First-principles data

1. AgAu4Zn5 (P4/mmm, No. 123): r²SCAN 450 nm reflectance 63 %, 550 nm reflectance 65 %, 633 nm reflectance 72 %, 650 nm reflectance 76 %
2. CaMn2Ge2 (I4/mmm, No. 139): r²SCAN 450 nm reflectance 43 %, 550 nm reflectance 55 %, 633 nm reflectance 47 %, 650 nm reflectance 46 %
3. Ru2AlB2 (I4/mmm, No. 139): r²SCAN 450 nm reflectance 45 %, 550 nm reflectance 40 %, 633 nm reflectance 33 %, 650 nm reflectance 31 %
4. ScMgAg2 (Fm-3m): r²SCAN 450 nm reflectance 49 %, 550 nm reflectance 51 %, 633 nm reflectance 52 %, 650 nm reflectance 53 %
5. BaAu7Ge2 (Cmmm, No. 65): r²SCAN 450 nm reflectance 48 %, 550 nm reflectance 43 %, 633 nm reflectance 48 %, 650 nm reflectance 50 %
6. Ca2Pd3AuSb4 (P-4m2, No. 115): r²SCAN 450 nm reflectance 40 %, 550 nm reflectance 35 %, 633 nm reflectance 47 %, 650 nm reflectance 51 %
7. BaCaGa2 (Pnma, No. 62): r²SCAN 450 nm reflectance 45 %, 550 nm reflectance 57 %, 633 nm reflectance 53 %, 650 nm reflectance 52 %
8. LaYB12 (P4/mmm, No. 123): r²SCAN 450 nm reflectance 26 %, 550 nm reflectance 18 %, 633 nm reflectance 6 %, 650 nm reflectance 6 %
9. V4NiGeC2 (P-6m2): r²SCAN 450 nm reflectance 52 %, 550 nm reflectance 56 %, 633 nm reflectance 56 %, 650 nm reflectance 57 %
10. In2Po3 (Imm2, No. 44): r²SCAN+rVV10 450 nm reflectance 37 %, 550 nm reflectance 40 %, 633 nm reflectance 40 %, 650 nm reflectance 39 %
11. Ca2Pd3AuSi4 (P-4m2, No. 115): r²SCAN 450 nm reflectance 42 %, 550 nm reflectance 53 %, 633 nm reflectance 63 %, 650 nm reflectance 63 %
12. Cu2PS4 (I-42m, No. 121): r²SCAN 450 nm reflectance 20 %, 550 nm reflectance 13 %, 633 nm reflectance 15 %, 650 nm reflectance 15 %
13. SiBiP (Pc): r²SCAN+rVV10 450 nm reflectance 42 %, 550 nm reflectance 36 %, 633 nm reflectance 30 %, 650 nm reflectance 29 %
14. ScAsSe (I4/mmm, No. 139): r²SCAN 450 nm reflectance 44 %, 550 nm reflectance 48 %, 633 nm reflectance 41 %, 650 nm reflectance 42 %
15. Ag5Au3 (I-4m2, No. 119): r²SCAN 450 nm reflectance 43 %, 550 nm reflectance 92 %, 633 nm reflectance 94 %, 650 nm reflectance 94 %
16. MgRhSi (P4/nmm, No. 129): r²SCAN 450 nm reflectance 47 %, 550 nm reflectance 48 %, 633 nm reflectance 52 %, 650 nm reflectance 52 %